First-principles data

A neutral sulfur vacancy (site 6 of 6) in HfZrPtS<sub>6</sub> (P3m1, No. 156) (vs. pure elements, 36 atoms/cell) was studied in rVV10, where its defect formation energy equals 3.87 eV.